First-principles data

| crystal | system | functional | remark | result |
|---|---|---|---|---|
| interstitial O near the interface of amorphous SiO2 on amorphous InGaZnO4 (model 2) | 1.1 Å into the amorphous InGaZnO4 from interface 2, bonded to 2 In + 1 Zn at charge +2, bonded to 2 In + 1 Zn at charge -2 | HSE06 | one site in one model; the defect moves or rebonds away from this site; this method missed its lab check | trap energy ET − EV for the +1/0 transition, with respect to the a-InGaZnO4 valence band 1.19 eV; (+1/0) charge transition level below the CBM of amorphous InGaZnO4 1.44 eV; trap energy ET − EV for the +1/0 transition, with respect to the a-SiO2 valence band 1.92 eV; (+1/0) charge transition level below the CBM of amorphous SiO2 5.55 eV |
| N on O's site near the interface of amorphous Al2O3 on amorphous InGaZnO4 | 2.7 Å into the amorphous InGaZnO4 from interface 2 | HISS | one site in one model; includes a wider rearrangement of the stack; an unsure charge correction; the same calculation in HSE06 missed its lab check | trap energy ET − EV for the +3/+2 transition, with respect to the a-InGaZnO4 valence band 1.80 eV |